Computed values

compound; space group; system; method; theoretical maximum bandgap in the neighbourhood of the Fermi energy [eV]; theoretical energy gap between occupied and unoccupied states [eV]
PdO2F2; P-1; neutral O vacancy (V_O) (site 1 of 2), 30-atom supercell; B3LYP; 2.565; 2.565
Ag3PSe4; Pmn21; vanadium at the Ag position (site 1 of 2), 8.33% V substitution; AK13; 0.681; 0.681